DFT results

- a-SiO2 (4.1 OH/nm²), BCl3 adsorbed, supercell area of 1.45 nm²: rev-vdW-DF2//r2SCAN+rVV10 (remark: not checked against measurements; one patch of a glass that a learned potential made; the slab has a lower form) ΔE_ads for the molecularly adsorbed state (negative = stable) -0.71 eV